DFT results

At the HSE06+D3(BJ) level, 1T-vanadium disulfide ([11-20]–[0001] shear strain: +3.38%) shows a net magnetization of 0.33 μB per atom. At the r2SCAN+rVV10 level, BaZrN2 in I-42d (remark: doubtful: it includes the strain energy of another functional's geometry) shows a formation energy of -1.55 eV atom⁻¹. At the LDA level, CoTaGe in #129 (uniaxial [001] strain of +0.75%) shows a density of electronic states g(E) within roughly 0.2 eV on either side of the Fermi level of 0.449 states/eV per atom. According to r2SCAN, B3N2As in #21 has a calculated direct band gap of 0.963 eV. At the PBEsol level, Al3GaInN5 in #44 shows a VRH shear modulus G of 95.63 GPa, a Young's modulus E in the Hill approximation of 244.5 GPa, a ν (Hill average) of 0.279, an empirically estimated Vickers hardness of 14.44 GPa and a vL (polycrystal) of 8.037 km/s. At the PBEsol level, AgCoSc2 in #123 (P = 1.5 GPa) shows a density of electronic states g(E) within roughly 0.2 eV on either side of the Fermi level of 0.721 states/eV per atom, a mean Fermi speed of 3.918 10⁵ m/s, a spin polarization ratio near the Fermi energy of 1.07 % and a maximum site-projected spin moment of 0.498 μ_B. At the PBEsol level, ZnFeRuY2 in #44 (remark: without LO-TO splitting) shows a top zone-centre optical mode of 221 cm⁻¹. According to PET-OMat-S (machine-learned potential), Al2Pt5La in #139 has a VRH shear modulus G of 48.60 GPa, a Young's modulus E in the Hill approximation of 131.6 GPa, a C11 of 213.7 GPa, a C12 of 122.0 GPa, a C13 of 121.5 GPa and a C33 of 194.1 GPa. According to PBEsol, ZnCdMg2O4 in #156 (remark: doubtful) has a static relative permittivity of 8.3. At the LDA level, LiPdGa2 in Fm-3m shows a formation energy of -0.56 eV atom⁻¹. At the AK13 level, Sn2K2Se5O in #1 (remark: doubtful) shows an electron effective mass m* of 1.15 m_e. According to r2SCAN+SOC, AgPt in #59 has a density of electronic states g(E) within roughly 0.2 eV on either side of the Fermi level of 0.393 states/eV per atom and a mean Fermi speed of 7.554 10⁵ m/s.